Calculated properties

crystal  symmetry  case  method  result
Zn2Mg3O5  C2/m  -1.5% equibiaxial strain in (010)  GGA-PBEsol  energy relative to the unstrained structure 4.811 meV/atom; avg. in-plane stress (+ = tension) -5.515 GPa
TiLi2N2  P-3m1  under uniaxial strain of +2.4% in the [1-100] direction  r²SCAN+D3(BJ)-ATM  energy relative to the unstrained structure 5.502 meV/atom; σ (uniaxial, tension positive) 8.357 GPa
Si2N2O (disilicon dinitride oxide)  Cmc2_1  -1.6% equibiaxial strain in (100)  r²SCAN  energy relative to the unstrained structure 5.550 meV/atom; avg. in-plane stress (+ = tension) -4.687 GPa
HfNi5  Cmmm  +3% biaxial strain in the (100) plane  GGA-PBEsol  energy relative to the unstrained structure 14.73 meV/atom; avg. in-plane stress (+ = tension) 6.131 GPa
Ga2At3  I4_1/amd  +1.5% equibiaxial strain in (110)  r²SCAN  energy relative to the unstrained structure 1.344 meV/atom; avg. in-plane stress (+ = tension) 0.364 GPa
Ca3AlGa2Si2NbO14  C2  under uniaxial strain of -0.5% in the [100] direction  GGA-PBEsol  energy relative to the unstrained structure 0.104 meV/atom; σ (uniaxial, tension positive) -0.540 GPa
BiIn2SbTe6  Cm  +2.25% shear strain between [100] and [010]  r²SCAN+D3(BJ)  energy relative to the unstrained structure 0.452 meV/atom; shear stress component 0.195 GPa
CdSbP  C2  under uniaxial strain of +0.5% in the [100] direction  DFT-LDA  energy relative to the unstrained structure 0.111 meV/atom; σ (uniaxial, tension positive) 0.280 GPa
Al2AgCuC2O2Cl8  P1  under uniaxial strain of +1.5% in the [010] direction  r²SCAN+D3(BJ)  energy relative to the unstrained structure 0.464 meV/atom; σ (uniaxial, tension positive) 0.410 GPa
In2Al3As3P2  R3m  -1% biaxial strain in the (0001) plane  SevenNet-l3i5 (machine-learned potential)  energy relative to the unstrained structure 1.993 meV/atom; avg. in-plane stress (+ = tension) -1.297 GPa
Ca3SeC3  P-6m2  -2.25% uniaxial strain along [0001]  WC  energy relative to the unstrained structure 3.887 meV/atom; σ (uniaxial, tension positive) -2.853 GPa
Al2GaIn3N6  P3m1  +2.4% biaxial strain parallel to (0001), zero out-of-plane strain  PET-OMAD-S (machine-learned potential)  energy relative to the unstrained structure 15.88 meV/atom; avg. in-plane stress (+ = tension) 7.670 GPa
cinnabar CdTe  P3121  -1.2% biaxial strain in the (10-10) plane  Stillinger-Weber (force field)  energy relative to the unstrained structure 1.010 meV/atom; avg. in-plane stress (+ = tension) -0.419 GPa
Al2In2SbAs3  P-4m2  under uniaxial strain of -1.5% in the [001] direction  r²SCAN  energy relative to the unstrained structure 1.071 meV/atom; σ (uniaxial, tension positive) -0.831 GPa
HfBa2Se4  I4/mmm  +1.5% biaxial strain parallel to (001), zero out-of-plane strain  PBEsol+D3(BJ)  energy relative to the unstrained structure 5.823 meV/atom; avg. in-plane stress (+ = tension) 2.033 GPa
Al2PAs  P-4m2  -2% equibiaxial strain in (110)  GFN1-xTB (tight binding)  energy relative to the unstrained structure 5.135 meV/atom; avg. in-plane stress (+ = tension) -1.968 GPa
Ca3Sb2S4Te2  R-3m  +1.5% biaxial strain in the (0001) plane  rVV10  energy relative to the unstrained structure 3.390 meV/atom; avg. in-plane stress (+ = tension) 1.319 GPa
CdRbSbBr3Cl3  P1  under uniaxial strain of -0.8% in the [100] direction  BLYP  energy relative to the unstrained structure 0.182 meV/atom; σ (uniaxial, tension positive) -0.116 GPa
Zn2Cd2S3Se  Cmm2  under uniaxial strain of +3.6% in the [010] direction, other dimensions fixed  MACE-MPA-0 (machine-learned potential)  energy relative to the unstrained structure 8.305 meV/atom; σ (uniaxial, tension positive) 2.995 GPa
SiSn  P63mc  +2% biaxial strain in the (0001) plane  MS-PBEl  energy relative to the unstrained structure 9.945 meV/atom; avg. in-plane stress (+ = tension) 2.732 GPa
NiSi  Pmmn  +4.5% shear strain between [010] and [100]  PET-MAD-S 1.6 (machine-learned potential)  energy relative to the unstrained structure 7.238 meV/atom; shear stress component 4.591 GPa
r-boron nitride  R3m  +2% equibiaxial strain in (0001)  rev-vdW-DF2  energy relative to the unstrained structure 22.57 meV/atom; avg. in-plane stress (+ = tension) 19.57 GPa
chalcopyrite CdSiAs2  I-42d  +4.5% shear strain between [110] and [001]  r²SCAN+rVV10  energy relative to the unstrained structure 7.096 meV/atom; shear stress component 2.129 GPa
Ti2ZrHfS8  P3m1  under uniaxial strain of -3% in the [11-20] direction, other dimensions fixed  MACE-MPA-0+D3(BJ) (machine-learned potential)  energy relative to the unstrained structure 9.305 meV/atom; σ (uniaxial, tension positive) -4.978 GPa
SrGa4O7  C2/c  +0.75% uniaxial strain along [010]  CHGNet 0.3.0 (machine-learned potential)  energy relative to the unstrained structure 0.232 meV/atom; σ (uniaxial, tension positive) 0.618 GPa
ZrAg3KSe4  P-43m  under uniaxial strain of +0.8% in the [110] direction  AM05  energy relative to the unstrained structure 0.043 meV/atom; σ (uniaxial, tension positive) 0.062 GPa
tiemannite (mercuric selenide)  -  -1% equibiaxial strain in (111)  HSE  energy relative to the unstrained structure 1.773 meV/atom; avg. in-plane stress (+ = tension) -0.890 GPa
MgB2GeO6  R-3  +4.5% biaxial strain parallel to (11-20), zero out-of-plane strain  GGA-PBEsol  energy relative to the unstrained structure 35.49 meV/atom; avg. in-plane stress (+ = tension) 12.79 GPa
orthorhombic tridymite (SiO2)  C2221  +1% biaxial strain in the (100) plane  non-SCC DFTB (tight binding)  energy relative to the unstrained structure 0.856 meV/atom; avg. in-plane stress (+ = tension) 0.968 GPa
gamma-indium monoselenide  R3m  -1% equibiaxial strain in (0001)  rev-vdW-DF2  energy relative to the unstrained structure 1.397 meV/atom; avg. in-plane stress (+ = tension) -0.745 GPa
RuPSe  P21/c  +2.25% biaxial strain in the (001) plane, other dimensions held  r²SCAN  energy relative to the unstrained structure 21.01 meV/atom; avg. in-plane stress (+ = tension) 8.604 GPa
Mg2ZnO3  P4/nmm  +1.5% uniaxial strain along [100]  GGA-PBEsol  energy relative to the unstrained structure 1.648 meV/atom; σ (uniaxial, tension positive) 3.876 GPa